The iron-hydrogen pair (Fe$_{\mathrm{Ga}}$–H$_{\mathrm{i}}$) in monoclinic gallium oxide (charge +1, spin 5/2, on the Ga site with 6 O at a mean 2.00 Å, about Cs symmetry, nucleus: O with 3 Ga at 1.86 to 2.08 Å and 1 Fe at 2.13 Å, 2.13 Å from the atom with the most spin, mean of 2 alike) was studied in r²SCAN on HSE06 geometries, where its C$_Q$(¹⁷O) equals -2.55 MHz and its Voronoi spin population of the atom equals 0.078 electrons.

C on O's site in monoclinic HfO2 [P21/c] (charge +1, spin 1/2, on the O site with 3 Hf at a mean 2.08 Å, about C1 symmetry, nucleus: O with 3 Hf at 2.05 to 2.13 Å, 2.72 Å from the atom with the most spin) was studied in HSE06 (remark: the sign means little, as η is near 1), where its C$_Q$(¹⁷O) equals -0.76 MHz and its quadrupole asymmetry parameter equals 0.95.

Interstitial Si in α-quartz SiO2 [P3221] (charge +3, spin 1/2, about C1 symmetry, nucleus: O with 2 Si at 1.60 to 1.64 Å, 3.02 Å from the atom with the most spin) was studied in r²SCAN on HSE06 geometries (remark: this charge is never the stable one), where its C$_Q$(¹⁷O) equals -4.80 MHz and its Voronoi spin population of the atom equals 0.037 electrons.

The carbon-nitrogen pair (C$_{\mathrm{Al}}$–N$_{\mathrm{O}}$) in α-alumina (charge +1, spin 1/2, about C1 symmetry, nucleus: O with 4 Al at 1.83 to 1.97 Å, 2.66 Å from the atom with the most spin) was studied in r²SCAN on HSE06 geometries (remark: this charge is never the stable one), where its C$_Q$(¹⁷O) equals 2.23 MHz and its Voronoi spin population of the atom equals 0.032 electrons.

Within r²SCAN on HSE06 geometries, interstitial O in wurtzite ZnO [P63mc] (charge +1, spin 1/2, about C1 symmetry, nucleus: O with 4 Zn at 1.93 to 1.99 Å, 2.7 Å from the atom with the most spin) is found to have a C$_Q$(¹⁷O) of -1.13 MHz and a Voronoi spin population of the atom of 0.021 electrons.

Within r²SCAN on HSE06 geometries, Al on Ga's site next to interstitial O in InGaZnO4 [P2/m] (Ga and Zn ordered in rows, charge +1, spin 1/2, about Cs symmetry, nucleus: O with 1 Zn at 2.00 Å and 3 In at 2.15 to 2.18 Å, 3.77 Å from the atom with the most spin, mean of 2 alike) is found to have a C$_Q$(¹⁷O) of 0.76 MHz and a Voronoi spin population of the atom of 0.041 electrons.

Ge on Hf's site in HfSiO4 [I41/amd] (charge -1, spin 1/2, about C2v symmetry, nucleus: O with 1 Si at 1.60 Å and 1 Hf at 2.01 Å, 2.64 Å from the atom with the most spin, mean of 2 alike) was studied in r²SCAN on HSE06 geometries (remark: this charge is never the stable one), where its C$_Q$(¹⁷O) equals -3.24 MHz and its Voronoi spin population of the atom equals 0.029 electrons.

Within HSE06, a silicon atom occupying a hafnium lattice site (Si$_{\mathrm{Hf}}$) in HZO (HfZrO$_4$) [#7] (polar orthorhombic phase, Hf and Zr in alternate (001) planes, charge -1, spin 1/2, about C1 symmetry, nucleus: O with 1 Si at 1.67 Å, 1 Hf at 2.17 Å and 1 Zr at 2.24 Å, 1.67 Å from the atom with the most spin) (remark: the sign means little, as η is near 1) is found to have a C$_Q$(¹⁷O) of -3.15 MHz and a quadrupole asymmetry parameter of 0.99.

A magnesium–oxygen divacancy (V$_{\mathrm{Mg}}$–V$_{\mathrm{O}}$) in magnesium oxide (MgO) [#225] (charge -1, spin 1/2, about C4v symmetry, nucleus: O with 6 Mg at 2.09 to 2.12 Å, 3.59 Å from the atom with the most spin, mean of 4 alike) was studied in r²SCAN on HSE06 geometries, where its C$_Q$(¹⁷O) equals 0.03 MHz and its Voronoi spin population of the atom equals 0.000 electrons.